Simulation summary

Q: What does MS-PBEl give for LaNi$_{2}$In [Pmma, #51]?
A: The N(E) within ~0.2 eV of E$_{F}$ is 0.577 states/eV per atom.

Task: estimate the r2SCAN result for Ta$_{4}$W$_{5}$ [C2/m, #12].
Answer: N(E) within ~0.2 eV of E$_{F}$ 0.590 states/eV per atom

Task: estimate the r2SCAN result for SrCaCo4As4 [I422].
Answer: N(E) within ~0.2 eV of E$_{F}$ 0.503 states/eV per atom

Q: What does WC give for NbSe$_{2}$ [P4$_{2}$/mnm, #136]?
A: The N(E) within ~0.2 eV of E$_{F}$ is 0.593 states/eV per atom.

Q: What does optB86b-vdW give for FePd$_{2}$PtNi$_{4}$ [Pmmm, #47] (keeping the FeCo$_{2}$PtNi$_{4}$ lattice)?
A: The N(E) within ~0.2 eV of E$_{F}$ is 1.163 states/eV per atom, the spin polarization near the Fermi level is -45.63 % and the largest local magnetic moment (spin contribution) is 2.795 Bohr magnetons.

Task: estimate the r2SCAN result for Ir$_{2}$AlB [Cmcm, #63].
Answer: N(E) within ~0.2 eV of E$_{F}$ 0.246 states/eV per atom

Q: What does r2SCAN give for Ag2NiAu [P4/mmm] (at 1.5 GPa) (remark: doubtful: the average over energy may be far from the value at the Fermi level itself, and can even change the other way)?
A: The N(E) within ~0.2 eV of E$_{F}$ is 0.586 states/eV per atom.

Task: estimate the vdW-DF-cx result for LaPtGe2 [Cmcm].
Answer: N(E) within ~0.2 eV of E$_{F}$ 0.368 states/eV per atom

Task: estimate the SCAN result for PtAgCuAl [Pmmm, #47].
Answer: N(E) within ~0.2 eV of E$_{F}$ 0.334 states/eV per atom and average electron speed at the Fermi level 7.810 10⁵ m/s

Q: What does HSE06 give for YPd$_{5}$Se [P4/mmm, #123]?
A: The N(E) within ~0.2 eV of E$_{F}$ is 0.346 states/eV per atom.

Q: What does r2SCAN give for Zr3NbAl2C2 [P3m1] (on the lattice of Zr3NbIn2C2)?
A: The N(E) within ~0.2 eV of E$_{F}$ is 0.373 states/eV per atom, the G$_{H}$ is 85.84 GPa, the E$_{VRH}$ is 201.8 GPa, the elastic stiffness constant C$_{11}$ is 225.6 GPa, the elastic stiffness constant C$_{12}$ is 36.40 GPa and the elastic stiffness constant C$_{13}$ is 55.56 GPa.

Task: estimate the revTPSS result for Cd$_{2}$SnO$_{3}$ [P-3m1, #164].
Answer: N(E) within ~0.2 eV of E$_{F}$ 0.138 states/eV per atom